DFT results

formula; space group; theory; DOS at the Fermi level [per eV per atom]
LaRh2GaAs; No. 129; r2SCAN meta-GGA; 0.81
CaCu4P3; No. 123; r2SCAN meta-GGA; 0.27
Zr3NiPtAuAl3; No. 174; r2SCAN meta-GGA; 0.43
MgNiAs; No. 166; r2SCAN meta-GGA; 0.44
Sr2Ni12P7; No. 174; r2SCAN meta-GGA; 0.70
TiTa5; No. 65; r2SCAN meta-GGA; 1.30
IrZnGa2; No. 63; r2SCAN meta-GGA; 0.35
Yb8Si11; No. 44; r2SCAN meta-GGA; 0.78
Sr5Ca3Co6Fe2O24; No. 1; r2SCAN+U; 0.10
LiEuGdS3; No. 12; r2SCAN meta-GGA; 0.22
MgPd4PtAs; No. 123; r2SCAN meta-GGA; 0.26
Na3Np2HfS6; No. 12; r2SCAN meta-GGA; 0.31
Nb5ZnSb2; No. 140; r2SCAN meta-GGA; 0.62
TaW5; No. 12; r2SCAN meta-GGA; 0.34
Pu3Au4Al2; No. 12; r2SCAN meta-GGA; 0.83
V2RuN; No. 194; r2SCAN meta-GGA; 0.57
Ca2CuP2; No. 12; r2SCAN meta-GGA; 0.073
YMg4Ag; No. 51; r2SCAN meta-GGA; 0.49
MnNi6As; No. 123; r2SCAN meta-GGA; 0.55
ScFeP; P-62m; r2SCAN meta-GGA; 0.37
SrCu4Al8; I4/mmm; r2SCAN meta-GGA; 0.21
MnRh6Zn; No. 123; r2SCAN meta-GGA; 1.03
Ti2GaC; R-3m; r2SCAN meta-GGA; 0.31
Mg2RhPt5; No. 55; r2SCAN meta-GGA; 0.88